FeB (Pnma) (-0.5% uniaxial strain along [001]) was studied in DFT-PBEsol, where its net magnetic moment μ equals 0.6 μB per atom. Experimentally, unstrained FeB (Pnma) has a saturation moment per atom of 0.56 μB (extrapolated to 0 K).

Within DFT-r2SCAN, Ba3PdCrO6 (C2/c) is found to have a net magnetic moment μ of 0.0 μB per atom.